At the DFT (r2SCAN) level, Ag2GeS3 (space group Cmc21) shows an elastic constant (C11) of 65.6 GPa, an elastic constant (C12) of 49.8 GPa, an elastic constant (C13) of 40.4 GPa, an elastic constant (C22) of 83.9 GPa, an elastic constant (C23) of 48.1 GPa and an elastic constant (C33) of 89.0 GPa.

According to DFT (r2SCAN), orthorhombic Cu$_2$MgSiS$_4$ (space group Pmn2$_1$, orthorhombic) has an elastic constant (C44) of 26.9 GPa, an elastic constant (C55) of 27.7 GPa and an elastic constant (C66) of 29.7 GPa.

According to r2SCAN+U, triclinic MgFe(CO$_3$)$_2$ (space group P$\bar{1}$, triclinic) has an elastic constant (C44) of 46.3 GPa, an elastic constant (C55) of 44.4 GPa, an elastic constant (C66) of 57.8 GPa, an elastic constant (C14) of -20.4 GPa, an elastic constant (C15) of -2.8 GPa and an elastic constant (C16) of 2.3 GPa.

According to DFT (r2SCAN), orthorhombic SrLaSi$_2$ (space group Amm2, orthorhombic) has an elastic constant (C44) of 38.6 GPa, an elastic constant (C55) of 27.4 GPa and an elastic constant (C66) of 56.4 GPa.

According to DFT (r2SCAN), La2InGa2 (space group Cmmm) has an elastic constant (C11) of 115 GPa, an elastic constant (C12) of 31.4 GPa, an elastic constant (C13) of 48.4 GPa, an elastic constant (C22) of 76.4 GPa, an elastic constant (C23) of 34.0 GPa and an elastic constant (C33) of 84.2 GPa.

At the r2SCAN+rVV10 level, monoclinic AsSF (space group P2$_1$/m, monoclinic) shows an elastic constant (C11) of 33.5 GPa, an elastic constant (C12) of 4.2 GPa, an elastic constant (C13) of 9.4 GPa, an elastic constant (C22) of 135 GPa, an elastic constant (C23) of 12.0 GPa and an elastic constant (C33) of 17.1 GPa.

At the r2SCAN+rVV10 level, triclinic C$_{10}$H$_{12}$CdN$_{10}$O$_{12}$ (space group P$\bar{1}$, triclinic) shows an elastic constant (C24) of -2.7 GPa, an elastic constant (C25) of -12.8 GPa, an elastic constant (C26) of 11.9 GPa, an elastic constant (C34) of -0.3 GPa, an elastic constant (C35) of -13.5 GPa and an elastic constant (C36) of 1.6 GPa.

At the DFT (r2SCAN) level, hexagonal La$_2$IrAl$_3$ (space group P6$_3$/mmc, hexagonal) shows an elastic constant (C11) of 101 GPa, an elastic constant (C12) of 52.0 GPa, an elastic constant (C13) of 75.9 GPa, an elastic constant (C33) of 152 GPa and an elastic constant (C44) of 64.4 GPa.

According to r2SCAN+U, monoclinic Ca$_2$ZrVO$_6$ (space group P2$_1$/c, monoclinic) has an elastic constant (C44) of 98.1 GPa, an elastic constant (C55) of 84.6 GPa, an elastic constant (C66) of 110 GPa, an elastic constant (C15) of -4.1 GPa, an elastic constant (C25) of 3.0 GPa and an elastic constant (C35) of -4.7 GPa.

At the DFT (r2SCAN) level, monoclinic NbWSi$_4$ (space group C2/m, monoclinic) shows an elastic constant (C44) of 210 GPa, an elastic constant (C55) of 187 GPa, an elastic constant (C66) of 209 GPa, an elastic constant (C15) of -0.6 GPa, an elastic constant (C25) of -17.0 GPa and an elastic constant (C35) of 53.4 GPa.

According to r2SCAN+rVV10, monoclinic AgUCl$_6$ (space group C2/m, monoclinic) has an elastic constant (C44) of 5.4 GPa, an elastic constant (C55) of 12.2 GPa, an elastic constant (C66) of 6.4 GPa, an elastic constant (C15) of -3.9 GPa, an elastic constant (C25) of 0.6 GPa and an elastic constant (C35) of -0.6 GPa.

According to DFT (r2SCAN), Hf2TiInC (space group P4/mmm) has an elastic constant (C11) of 295 GPa, an elastic constant (C12) of 66.4 GPa, an elastic constant (C13) of 87.6 GPa, an elastic constant (C33) of 274 GPa, an elastic constant (C44) of 80.6 GPa and an elastic constant (C66) of 65.9 GPa.

At the r2SCAN+rVV10 level, monoclinic C$_8$H$_8$CdN$_4$S$_2$ (space group C2/c, monoclinic) shows an elastic constant (C11) of 22.9 GPa, an elastic constant (C12) of 9.8 GPa, an elastic constant (C13) of 22.7 GPa, an elastic constant (C22) of 32.2 GPa, an elastic constant (C23) of 14.9 GPa and an elastic constant (C33) of 44.7 GPa.

According to DFT (r2SCAN), orthorhombic Nb$_2$IrGa (space group Pmmm, orthorhombic) has an elastic constant (C44) of 127 GPa, an elastic constant (C55) of 32.1 GPa and an elastic constant (C66) of 146 GPa.

At the r2SCAN+rVV10 level, C5H9LiO2 (space group P21/c) shows an elastic constant (C11) of 24.0 GPa, an elastic constant (C12) of 9.6 GPa, an elastic constant (C13) of 10.5 GPa, an elastic constant (C22) of 25.6 GPa, an elastic constant (C23) of 8.3 GPa and an elastic constant (C33) of 15.5 GPa.

According to DFT (r2SCAN), trigonal Cd$_2$OS (space group P3m1, trigonal) has an elastic constant (C11) of 98.3 GPa, an elastic constant (C12) of 61.7 GPa, an elastic constant (C13) of 59.5 GPa, an elastic constant (C33) of 119 GPa, an elastic constant (C44) of 9.8 GPa and an elastic constant (C14) of -3.8 GPa.

According to r2SCAN+rVV10, orthorhombic Ba$_2$Bi$_3$ (space group Immm, orthorhombic) has an elastic constant (C44) of 14.3 GPa, an elastic constant (C55) of 24.8 GPa and an elastic constant (C66) of 17.4 GPa.

At the DFT (r2SCAN) level, rhombohedral CaY$_2$Cu$_2$Al$_7$ (space group R$\bar{3}$m, rhombohedral) shows an elastic constant (C11) of 168 GPa, an elastic constant (C12) of 37.7 GPa, an elastic constant (C13) of 49.1 GPa, an elastic constant (C33) of 178 GPa, an elastic constant (C44) of 70.6 GPa and an elastic constant (C14) of -3.4 GPa.

According to DFT (r2SCAN), orthorhombic Ti$_3$SiO (space group Cmcm, orthorhombic) has an elastic constant (C44) of 122 GPa, an elastic constant (C55) of 130 GPa and an elastic constant (C66) of 149 GPa.

According to DFT (r2SCAN), Ca2In5Sn (space group Pbam) has an elastic constant (C11) of 75.8 GPa, an elastic constant (C12) of 22.5 GPa, an elastic constant (C13) of 33.0 GPa, an elastic constant (C22) of 71.7 GPa, an elastic constant (C23) of 33.6 GPa and an elastic constant (C33) of 66.0 GPa.

According to DFT (r2SCAN), TbMoO4Br (space group P-1) has an elastic constant (C44) of 11.1 GPa, an elastic constant (C55) of 29.5 GPa, an elastic constant (C66) of 12.3 GPa, an elastic constant (C14) of -3.2 GPa, an elastic constant (C15) of 9.0 GPa and an elastic constant (C16) of 4.3 GPa.

At the DFT (r2SCAN) level, tetragonal MgGaN (space group P4/nmm, tetragonal) shows an elastic constant (C11) of 216 GPa, an elastic constant (C12) of 41.5 GPa, an elastic constant (C13) of 61.1 GPa, an elastic constant (C33) of 293 GPa, an elastic constant (C44) of 96.2 GPa and an elastic constant (C66) of 37.0 GPa.

At the DFT (r2SCAN) level, monoclinic Na$_3$Mg$_2$SbS$_6$ (space group C2/m, monoclinic) shows an elastic constant (C11) of 107 GPa, an elastic constant (C12) of 30.9 GPa, an elastic constant (C13) of 22.7 GPa, an elastic constant (C22) of 108 GPa, an elastic constant (C23) of 22.3 GPa and an elastic constant (C33) of 84.9 GPa.

According to r2SCAN+rVV10, triclinic AuZrF$_6$ (space group P$\bar{1}$, triclinic) has an elastic constant (C11) of 40.9 GPa, an elastic constant (C12) of 24.7 GPa, an elastic constant (C13) of 26.6 GPa, an elastic constant (C22) of 42.1 GPa, an elastic constant (C23) of 38.7 GPa and an elastic constant (C33) of 70.6 GPa.